DFT results

compound, space group, experiment, theory, formation energy [eV per atom]
Sc2OsIr, Fm-3m, -, r²SCAN, -0.77
platinum dibismuthide (PtBi2), Fm-3m, -, r²SCAN, -0.21
RbNaCd2Sb2, P-3m1, -, r²SCAN+rVV10, -0.45
LaAu4, I4/mmm, -, r²SCAN, -0.63
Li7PbSi2, R3m, -, r²SCAN, -0.26
rock-salt barium telluride, -, formation enthalpy -64.4 kcal/mol (298 K), r²SCAN+rVV10, -2.11
KCoTiO4, P21/m, -, r²SCAN+rVV10, -2.37
LiBa4Au2, P3m1, -, r²SCAN, -0.48
SrSc2ZrS6, P-31m, -, r²SCAN, -2.14
H2AsIO4, P2/c, -, r²SCAN+D4, -0.92
Ga2Sb2Te5, P-3m1, -, r²SCAN+rVV10, -0.25
BaP2, P21/c, -, r²SCAN+rVV10, -1.02